DFT results

r²SCAN gives tetragonal LaCo2Ge2(100) (space group I4/mmm, #139) (8.0 Å thin film) a density of states within about 0.2 eV of the Fermi level of 0.619 states/eV per atom.